Calculated properties

When HfO2 (polar orthorhombic Pca2₁) doped with Mn on 9.38% of the cation sublattice and charge-balanced by vacancies on 4.69% of O sites (fully relaxed Hf29Mn3O61 supercell, one special quasi-random structure) is calculated with r²SCAN+rVV10 (remark: the polar phase is strongly distorted), the mean Bader charge of Mn is 1.53 e, the mean Bader charge of Hf is 2.72 e and the mean Bader charge of O is -1.37 e.